Si segregated at the Σ3 (112)[1-10] symmetric tilt grain boundary in fcc Al (solute swapped for an Al atom 0.5 Å from the plane of the boundary, one per 0.78 nm² of boundary area) was studied in r²SCAN (remark: this method missed its lab check), where its solute binding energy relative to a substitutional site in bulk Al, negative if bound equals -0.20 eV.